rhombohedral Ca$_{3}$Zn$_{2}$Al$_{7}$ [R-3m, No. 166] | DFT-r2SCAN | wavelength at the reflectance minimum: 410 nm | R at the reflectance dip: 61 %
NbCo4Ga [F-43m] | DFT-r2SCAN | formation energy per atom: -0.1 eV per atom
tetragonal Mg$_{2}$Pd$_{5}$Bi [I4/mmm, No. 139] | DFT-r2SCAN | formation energy per atom: -0.5 eV per atom
monoclinic MgIn$_{4}$Sn [C2/c, No. 15] | DFT-r2SCAN | formation energy per atom: 0.0 eV per atom
trigonal ZrVCl$_{6}$ [P-31c, No. 163] | r2SCAN+U+rVV10 shifted to the HSE06 gap | ordinary index n$_{o}$ at 589 nm (E ⊥ c): 2.09 | refractive index along the c axis at 589 nm: 1.95
AcTcPO [P4/nmm] | DFT-r2SCAN | wavelength at the reflectance minimum: 570 nm | R at the reflectance dip: 24 %
Y3MgPd12 [P4/mmm] | DFT-r2SCAN | imaginary part of the interband dielectric function at 0.5 eV: 32 | imaginary part of the interband dielectric function at 0.75 eV: 18 | imaginary part of the interband dielectric function at 1 eV: 18 | imaginary part of the interband dielectric function at 1.25 eV: 11 | imaginary part of the interband dielectric function at 1.5 eV: 11 | imaginary part of the interband dielectric function at 2 eV: 15
Li2MnUSe4 [P2/m] | DFT-HSE06 | computed E$_{g}$^dir: 1.78 eV
cubic La$_{3}$ZnN [Pm-3m, No. 221] | r2SCAN+rVV10 | free-carrier plasma energy without interband screening: 4.36 eV | lowest plasmon energy: 11.39 eV | plasmonic figure of merit −ε′/ε″ at 633 nm: 0.43 | α$_{s}$ (opaque sample): 42 % | visible light transmittance of a 10 nm film: 29 % | mean interband ε″ (800–2500 nm): 17
SrPd2As2 [I4/mmm] | DFT-r2SCAN | plasma energy: 3.78 eV | Fermi velocity v$_{F}$ (rms): 5.38 ×10⁵ m/s | electrical resistivity times electron MFP: 20.8 ×10⁻¹⁶ Ω m² | min. plasma freq.: 2.29 eV | largest intraband plasma frequency: 4.34 eV | resistivity scaling figure of merit ρλ for the best axis: 16.2 ×10⁻¹⁶ Ω m²
monoclinic NiPdSi$_{2}$ [P2$_{1}$/m, No. 11] | DFT-r2SCAN | Ni-3d N(E$_{F}$) per eV per Ni atom: 0.42 | Pd-4d N(E$_{F}$) per eV per Pd atom: 0.14 | Si-3p N(E$_{F}$) per eV per Si atom: 0.25
rhombohedral LiPuS$_{2}$ [R-3m, No. 166] | DFT-r2SCAN | m$_{h}$* (ab plane): 0.48 m0 | effective hole mass along the crystallographic c axis: 4.1 m0
Ti4Mn3Rh [Pmmm] | DFT-r2SCAN | wavelength at the reflectance minimum: 500 nm | R at the reflectance dip: 49 %
monoclinic CaLa$_{2}$ZrAs$_{4}$ [P2/m, No. 10] | r2SCAN+rVV10 | imaginary part of the interband dielectric function at 0.5 eV: 5.3 | imaginary part of the interband dielectric function at 0.75 eV: 11 | imaginary part of the interband dielectric function at 1 eV: 13 | imaginary part of the interband dielectric function at 1.25 eV: 13 | imaginary part of the interband dielectric function at 1.5 eV: 12 | imaginary part of the interband dielectric function at 2 eV: 12
orthorhombic CaAgAu$_{2}$ [Pmmn, No. 59] | DFT-r2SCAN | free-carrier plasma energy without interband screening: 5.66 eV | minimum Drude plasma frequency over polarization directions: 5.23 eV | lowest plasmon energy: 10.11 eV | plasmonic figure of merit −ε′/ε″ at 633 nm: 1.5 | α$_{s}$ (opaque sample): 26 % | visible light transmittance of a 10 nm film: 38 %
trigonal Mg$_{3}$Cd$_{2}$O$_{4}$(OH)$_{2}$ [P-3m1, No. 164] | r2SCAN+rVV10 | formation energy relative to the convex hull: 45 meV/atom | cohesive energy: 4.32 eV per atom | crystallographic density D$_{x}$: 5.07 g/cc